Calculated properties

At the DFT-PBE level, the point defect Cl_{Se} in a sheet of ordered GaSe0.5S0.5 (site fraction 1/8) (remark: doubtful: the k-mesh, or the interpolation on it, may be too coarse) shows a lattice parameter a of 3.741 Å, a lattice parameter b of 6.529 Å, an average of the 3 shortest interatomic distances from the doping site of 2.570 Å and an areal strain based on area per atom of 1.352 %. According to DFT-PBE, the point defect Au_{Pd} in Pd2Si (palladium silicide) in No. 225 (site fraction 1/16) (remark: doubtful: the average over energy may be far from the value at the Fermi level itself, and can even change the other way) has a near-Fermi-level density of states (DOS, window half-width ≈ 0.4 eV) of 0.479 states/eV per atom. According to DFT-PBEsol, ordered Hf0.25Zr0.25Ti0.5S2 in No. 10 has a calculated gap between the highest occupied and lowest unoccupied levels of 0.024 eV. According to DFT-PBEsol, the point defect In_{Cd} in CdPbSSe in No. 160 (site fraction 1/7) has a substitution energy E_sub of 0.3 eV. At the DFT-PBEsol level, the (10-10) surface of wurtzite AlP in P63mc (13.4 Å film) shows a valence band maximum below the vacuum level of 5.7 eV. At the DFT-PBE level, Sn4SeS3 in Pm shows an electron effective mass m* of 0.20 m_e. At the HSE06@PBE level, an ordered Hf0.5Zr0.5O2(010) slab in No. 59 (3.6 Å slab) shows a calculated lowest direct band-gap energy E_dir of 5.561 eV. According to DFT-PBE, BeAlGaO4 (beryllium aluminum gallium oxide) in No. 11 has a mean separation ⟨d⟩ between gallium and its 4 closest neighbors of 1.855 Å and a mean separation ⟨d⟩ between aluminum and its 4 closest neighbors of 1.784 Å. At the DFT-PBEsol level, the (010) surface of NaAlO2 in Pna21 (7.1 Å film) shows a CBM depth below vacuum of 2.8 eV. According to revTPSS, a wurtzite MgSe(11-20) slab in No. 186 (10.6 Å slab) has a calculated E_gap of 3.2 eV. In the lab, bulk MgSe (zincblende, F-43m) shows a band gap of 4.0 eV. At the HSE03 level, ordered AlP0.75As0.25 in No. 115 ((001) biaxial strain, ε∥ = +1.5%) shows a calculated width of the largest electronic gap close to EF of 1.919 eV and a calculated gap between the highest occupied and lowest unoccupied levels of 1.919 eV. At the PET-OMat-S (machine-learned potential) level, the point defect Zn_{Tl} in intermetallic TlIn in No. 166 (site fraction 1/16) shows a substitution energy E_sub of 0.4 eV. According to LAK, Ta2VC3 (tantalum vanadium carbide) in No. 164 has a near-Fermi-level density of states (DOS, window half-width ≈ 0.4 eV) of 0.387 states/eV per atom. At the DFT-PBEsol level, a PtCoOSe(11-20) slab in No. 160 (9.2 Å slab) shows a surface formation energy of 0.8 J m⁻². At the r2SCAN+D3(BJ) level, Bi substituting for Se (site 3 of 3) in Mo2Se3Te in P3m1 (under -1.5% of biaxial strain in the (0001) plane, 1 in 12) (remark: doubtful: the moment doesn't fit the electron count, so bands are partly filled on this k-mesh) shows a net spin magnetic moment per cell of 0.750 μB and a maximum spin magnetic moment on a single atom of 0.095 μB. According to DFT (LDA), an intermetallic Fe2CoPd(110) slab in No. 123 (7.8 Å slab) has a magnetic moment per atom of 1.9 μB/atom.